| Formula | Space group | Case | Theory | Remark | Result |
|---|---|---|---|---|---|
| Mg4GeSiO8 | P3m1 | +3% biaxial strain in the (0001) plane | MACE-MPA-0 (machine-learned potential) | - | energy relative to the unstrained structure 11.85 meV atom⁻¹; mean in-plane stress (negative in compression) 5.407 GPa |
| SiGe7 | Amm2 | +2% uniaxial strain along [010], other dimensions held | GFN1-xTB (tight binding) | - | energy relative to the unstrained structure 3.156 meV atom⁻¹; uniaxial stress (+ tensile, − compressive) 2.074 GPa |
| Li2TaNbO6 | R-3 | -1.5% uniaxial strain along [11-20] | PET-MAD-S 1.6 (machine-learned potential) | - | energy relative to the unstrained structure 1.601 meV atom⁻¹; uniaxial stress (+ tensile, − compressive) -3.224 GPa |
| InGaAsSb | Pmm2 | +2.4% biaxial strain in the (100) plane, other dimensions held | DFT (PBEsol) | - | energy relative to the unstrained structure 12.53 meV atom⁻¹; mean in-plane stress (negative in compression) 2.791 GPa |
| rock-salt InSb | Fm-3m | +1.5% biaxial strain in the (001) plane | SevenNet-l3i5 (machine-learned potential) | - | energy relative to the unstrained structure 3.944 meV atom⁻¹; mean in-plane stress (negative in compression) 1.406 GPa |
| rutile VO2 | P42/mnm | +1% biaxial strain in the (001) plane | MACE-MPA-0 (machine-learned potential) | - | energy relative to the unstrained structure 1.588 meV atom⁻¹; mean in-plane stress (negative in compression) 2.344 GPa |
| Ti3Co2Al2 | C2/m | -1.5% biaxial strain in the (001) plane | MACE-MPA-0 (machine-learned potential) | - | energy relative to the unstrained structure 3.559 meV atom⁻¹; mean in-plane stress (negative in compression) -2.599 GPa |
| Nb3ZrCN3 | Pm | -1.2% biaxial strain in the (001) plane | CHGNet 0.3.0 (machine-learned potential) | - | energy relative to the unstrained structure 3.266 meV atom⁻¹; mean in-plane stress (negative in compression) -3.833 GPa |
| CuMg | Pm-3m | +2.25% shear strain between [001] and [110] | EAM (force field) | - | energy relative to the unstrained structure 1.186 meV atom⁻¹; stress in shear 0.981 GPa |
| Ta3VO10 | Pm | -1.6% biaxial strain in the (001) plane | SevenNet-l3i5 (machine-learned potential) | - | energy relative to the unstrained structure 6.497 meV atom⁻¹; mean in-plane stress (negative in compression) -5.232 GPa |
| MgPb | Pmma | +3% biaxial strain in the (001) plane | MACE-MPA-0 (machine-learned potential) | doubtful | energy relative to the unstrained structure 4.260 meV atom⁻¹; mean in-plane stress (negative in compression) 0.854 GPa |
| ScPb2TaO6 | Pmm2 | +2% biaxial strain in the (001) plane | CHGNet 0.3.0 (machine-learned potential) | - | energy relative to the unstrained structure 7.462 meV atom⁻¹; mean in-plane stress (negative in compression) 4.141 GPa |
| Li4TiCO6 | C2 | -1% biaxial strain in the (001) plane | MACE-MPA-0 (machine-learned potential) | - | energy relative to the unstrained structure 0.787 meV atom⁻¹; mean in-plane stress (negative in compression) -1.228 GPa |
| GaAl2As3 | P3m1 | +2% biaxial strain in the (11-20) plane, other dimensions held | PET-OMAD-S (machine-learned potential) | - | energy relative to the unstrained structure 8.719 meV atom⁻¹; mean in-plane stress (negative in compression) 2.930 GPa |
| ZrHfO4 | I-4m2 | +3% biaxial strain in the (001) plane | DFT (PBEsol) | - | energy relative to the unstrained structure 21.37 meV atom⁻¹; mean in-plane stress (negative in compression) 8.279 GPa; hole effective mass (harmonic mean over directions) 1.803 m₀ |
| GaAl2F9 | P4/mmm | -1.5% uniaxial strain along [110] | DFT (PBEsol) | - | energy relative to the unstrained structure 1.318 meV atom⁻¹; uniaxial stress (+ tensile, − compressive) -2.063 GPa |